First-principles data

| Formula | Space group | Case | Theory | Remark | Result |
|---|---|---|---|---|---|
| SiGe:Sb (F-43m, N_Sb = 8.7×10²⁰ cm⁻³, 3.7% of Si sites) | - | ordered alloy, neutral dopants in a periodic supercell, undoped r2SCAN lattice parameters, without SOC | HSE06 on r2SCAN geometries | not checked against measurements | dopant scattering potential for electrons (rms matrix element times cell volume, between states 1.07 Å⁻¹ apart and 0.12 eV from the band edge) 32 eV Å³ |
| a-Si3N4 with 4.3 NH2/nm² and 4.3 NH/nm² | - | reaction PhSH → SPh* + H* (by S-H scission, opening one of the surface's Si-N bonds; PhSH = benzenethiol), 1.16 nm² surface unit cell, gas-phase pressure of 10 Pa | transition-state theory on HSE06-D3(BJ)//r2SCAN+rVV10 | r2SCAN+rVV10 missed its lab check on sticking probabilities; a lower path may exist; its edge-sharing tetrahedra may be unusually reactive; one patch of a glass that a learned potential made; the product can fall back, so it assumes a further step that takes 1 s; the slab has a lower form; with estimated vibrations | log10 of the net rate per site in s⁻¹, ignoring competing reactions (150 °C) -5.5; log10 of the net rate per site in s⁻¹, ignoring competing reactions (250 °C) -7.1; log10 of the net rate per site in s⁻¹, ignoring competing reactions (350 °C) -8.2; log10 of the net rate per site in s⁻¹, ignoring competing reactions (450 °C) -9.1 |
| initially unpassivated AlN(10-10) with fluorine adsorbed to an areal density of 19.4 atoms/nm² | - | reaction F(g) → F(surface), 0.93 nm² supercell | r2SCAN+rVV10 | not checked against measurements; a rebuilt layer, which a real surface needn't reach | mean reaction energy (from zero up to this coverage) -4.80 eV |
| amorphous indium gallium zinc oxide with an atomic ratio of In:Ga:Zn = 1:2:1 | - | O atom (bonded to 3 Ga; 2.45 Å from the defect) at interstitial H (charge +1; as a hydroxyl; nearest metals Ga at 2.5 Å, In at 2.7 Å, Zn at 2.7 Å, In at 2.9 Å and Ga at 2.9 Å) | DFT-r2SCAN | such values missed their lab check; a learned potential made the glass | quadrupole coupling C_Q of ¹⁷O 5.17 MHz; field-gradient asymmetry η 0.83 |
| low-density amorphous InGaZnO4 (5.24 g/cm³) | - | Zn atom (bonded to 4 O at 1.94 to 2.10 Å) (the higher in coupling of 2 such), melt-quench model no. 6, without defects | DFT-r2SCAN | such values missed their lab check; a learned potential made the glass | quadrupole coupling C_Q of ⁶⁷Zn 26.5 MHz; field-gradient asymmetry η 0.28 |
| WC | P-6m2 | free-standing 0.51 nm thick (10-10) film, 4 atomic layers, unlike faces with the top one C-terminated | DFT-r2SCAN | magnetic here, unlike the bulk, perhaps spuriously; functionals differ widely on its moments | largest atomic magnetic moment 0.21 μB; lowest atomic magnetic moment (negative if opposed to the largest) -0.06 μB; net sum of the atomic magnetic moments (per 4-atom cell) 0.17 μB |
| gaseous CuCl(py)⁻ | - | doublet, anion of: chloro(pyridine)copper | ωB97X-D3(BJ) | - | Cu-Cl distance 2.135 Å; Cu-N distance 1.889 Å; Cl-Cu-N angle 180 degrees |
| charge-compensated Ca-doped tetragonal Hf0.5Zr0.5O2 (P42/nmc) with Ca on 3.12% of cation sites and vacancies on 1.56% of O sites | - | relaxed lattice parameters and positions (zero stress), one Zr16Hf15CaO63 SQS, no configurational averaging | DFT-HSE06 | not checked against measurements | shortest edge of the pseudocubic cell 5.078 Å; middle edge of the pseudocubic cell 5.079 Å; longest edge of the pseudocubic cell 5.185 Å |